Simulation summary

We ran harmonic transition-state theory on optB88-vdW//rev-vdW-DF2 on the CH₂CHCCH* + O* → CHCHCCH* + OH* step on the (101̄5) surface of Ru (remark: the same calculation in rev-vdW-DF2 missed its lab check on barriers) and found that its log10 of the forward rate constant in s⁻¹ at 200 °C, per site at unit coverages is -1.8, its log10 of the forward rate constant in s⁻¹ at 300 °C, per site at unit coverages is 0.7, its log10 of the forward rate constant in s⁻¹ at 400 °C, per site at unit coverages is 2.5 and its lg(k_rev/s⁻¹) at 300 °C, site-normalised, unit coverages is 2.7.

We ran harmonic transition-state theory on RPBE//rev-vdW-DF2 on the reaction MoO(acac)* → Mo(acac)* + O* on Mo(321) (acac: acetylacetonate) (remark: the barrier may be far too high, as the path may not begin at the reactant's lowest pose) and found that its log10(kf/s⁻¹) at 200 °C is 1.0, its log10(kf/s⁻¹) at 300 °C is 3.0, its log10(kf/s⁻¹) at 400 °C is 4.5 and its lg(k_rev/s⁻¹) at 300 °C, site-normalised, unit coverages is 6.3.